DFT results

r2SCAN gives B12 Y1 (Fm-3m, No. 225) a root-mean-square Fermi speed ⟨v_F²⟩^(1/2) of 10.69 10⁵ m/s.